## Na2Fe2OSe2 [I4/mmm], (100) surface, 8.0 Å film
PBEsol+DMFT results
maximum PM-phase persistent d-shell moment: 3.542 Bohr magnetons
largest instantaneous d-shell moment m_inst: 3.600 Bohr magnetons

## Hf1 S4 Sb1 [C2/m], freestanding sheet, 2-layer-thick film
r2SCAN+D3(BJ) results
average DOS within approximately ±0.2 eV of the Fermi level: 0.302 states/eV per atom

## Hg2ZnS3 [Cmc21]
HSE06 results
length of lattice vector a: 12.19 angstrom
length of lattice vector b: 7.044 angstrom
unit-cell edge length c: 6.637 angstrom
ρ: 6.559 g/cm³
mean nearest-neighbour (NN) spacing: 2.421 angstrom
shortest interatomic distance: 2.351 angstrom

## ordered Ta₀.₅Nb₀.₅Mo(110) surface [P4/mmm], 4.5 Å thick film
HSE06 results
average DOS within approximately ±0.2 eV of the Fermi level: 0.942 states/eV per atom

## LaAgSb [P63/mmc], Ge substituting for Sb, 1 in 12
r2SCAN results
length of lattice vector a: 4.697 angstrom
unit-cell edge length c: 17.02 angstrom
average distance from the dopant site to its 3 nearest neighbors: 2.679 angstrom
change in cell volume per atom: -0.940 %

## Ge1 O6 Sr1 Te1 [P312]
HSE06 results
calculated minimum direct band gap: 5.416 eV

## Zr6PdIn [I4/mmm], (100) surface, 8.8 Å film
PBEsol results
E_vac − EF: 3.85 eV

## TiAl7 [Fm-3m], neutral Al vacancy (next to 10 Al and 2 Ti), 32-atom cell
HSEsol results
average DOS within approximately ±0.4 eV of the Fermi level: 0.485 states/eV per atom

## Cd4Hg3Te7 [P1]
WC results
calculated largest eigenvalue gap in the neighborhood of the Fermi level: 0.225 eV
calculated gap between the highest occupied and lowest unoccupied levels: 0.225 eV

## C3 Cu2 S3 [P1̄]
PBEsol results
average DOS within approximately ±0.4 eV of the Fermi level: 0.219 states/eV per atom

## Ir3 Mn1 [Pm3̄m]
LDA results
average DOS within approximately ±0.4 eV of the Fermi level: 0.994 states/eV per atom
spin polarization P close to the Fermi level: 22.10 %
highest spin magnetic moment among all atomic sites: 2.010 Bohr magnetons
magnetocrystalline anisotropy energy (positive for an easy axis): 0.000 meV atom⁻¹
magnetocrystalline anisotropy energy density (positive for an easy axis): 0.000 MJ/m³
orbital magnetic moment μL of the most magnetic species: 0.119 Bohr magnetons

## Al2 As3 Ga1(100) surface [Pmn2₁], 6.0 Å thick film
r2SCAN+SOC results
ionization potential (IP): 5.51 eV

## Co3 Ni1(100) surface [Pmmn], 6.0 Å thick film
PBEsol results
mean nearest-neighbour (NN) spacing: 2.397 angstrom
film thickness measured between the outermost atomic centers: 3.967 angstrom
shortest interatomic distance: 2.389 angstrom

## L12 Ni₃Fe [Pm3̄m], rhenium-on-nickel substitution, on 1 of 24 sublattice sites
optB88-vdW results
remark: doubtful: it includes the strain energy of another functional's geometry
ΔE_sub: 0.73 eV

## Pb4 Se4 Sn1 Te1 [Cm]
r2SCAN results
E_f: -0.59 eV/atom

## Ir7 La3 Pt2 [C2/m], hafnium-on-lanthanum substitution (16-fold site), on 1 of 9 sublattice sites
mBEEF results
average DOS within approximately ±0.4 eV of the Fermi level: 0.778 states/eV per atom

## In2 O5 Sr2(100) surface [C2/m], 14.4 Å thick film
HSE06 results
mean nearest-neighbour (NN) spacing: 2.220 angstrom
film thickness measured between the outermost atomic centers: 12.40 angstrom
shortest interatomic distance: 2.087 angstrom

## In1 Se3 Y1 [P3m1], freestanding sheet, 1L
N12-SX results
remark: doubtful
ionization potential (IP): 7.31 eV

## Cs1 Mo1 O6 Te1(112̄0) surface [P312], 10.7 Å thick film
r2SCAN results
mean nearest-neighbour (NN) spacing: 1.970 angstrom
film thickness measured between the outermost atomic centers: 10.41 angstrom
shortest interatomic distance: 1.702 angstrom

## Pt1 Ta1(110) surface [P4/nmm], 7.1 Å thick film
HSE06 results
calculated electronic band gap: 0.00 eV
experimental value: bulk Pt1 Ta1 (phase not stated): band gap = 0 eV (a metal, no gap)

## MgPd2Zn [P4/mmm], (110) surface, 8.3 Å film
PET-OMAD-S (machine-learned potential) results
E_surf: 1.27 J m-2

## ordered Hf₀.₅Ti₀.₅NbO₄ [C2], neutral oxygen monovacancy (next to 1 Hf and 2 Nb), 36-atom supercell
PBEsol results
average DOS within approximately ±0.4 eV of the Fermi level: 0.548 states/eV per atom
spin polarization P close to the Fermi level: 32.87 %
net spin magnetisation per cell: 2.594 Bohr magnetons
highest spin magnetic moment among all atomic sites: 0.409 Bohr magnetons

## Ag2 Ba1 S2 Se2 V1 [C2]
AM05 results
remark: doubtful: it includes the strain energy of another functional's geometry
BaAg₂VS₄–BaAg₂VSe₄ mixing energy (I222 endmembers as reference): 4.811 meV atom⁻¹

## Al6 Mo2 Sc1 Ti7 [C2]
PBEsol results
Sc₄MoAl₃–Ti₄MoAl₃ mixing energy (I4/mmm endmembers as reference): -0.989 meV atom⁻¹

## MgAuZn2 [I-4m2], (100) surface, 6.1 Å film
PBEsol results
E_surf: 1.06 J m-2

## Ag1 Mg1 Y2 [Fm3̄m], gold-on-silver substitution, on 1 of 8 sublattice sites
BEEF-vdW results
remark: doubtful: it includes the strain energy of another functional's geometry
ΔE_sub: -1.02 eV

## Mo2 Nb1 Se8 V1 [Pmm2]
HSE06+D3(BJ) results
cell volume per atom: 19.2 Å^3/atom

## In1 N2 Y3 [P6₃/mmc], neutral yttrium self-interstitial, 36-atom supercell
r2SCAN results
average DOS within approximately ±0.4 eV of the Fermi level: 0.292 states/eV per atom

## Mg8 Pt6 Sc1 [R3̄]
PBEsol results
compression modulus: 95 GPa

## Bi1 Sb3 Se4 Te2 [Cm], freestanding sheet, 3-layer-thick film
HSE03 results
remark: doubtful
ionization potential (IP): 5.57 eV

## C4 Hf2 Ti1 W1 [R3m]
r2SCAN results
length of lattice vector a: 3.177 angstrom
unit-cell edge length c: 31.04 angstrom
ρ: 11.69 g/cm³
mean nearest-neighbour (NN) spacing: 2.228 angstrom
shortest interatomic distance: 2.192 angstrom

## Ag1 Al1 Se4 Zn2 [I4̄2m], nickel-on-aluminum substitution, on 1 of 5 sublattice sites
r2SCAN results
ΔE_sub: 2.74 eV